revTPSS gives HFeOSe [Pm, No. 6] (-3% biaxial strain in the (010) plane) a magnetic moment of 0.06 μB per atom.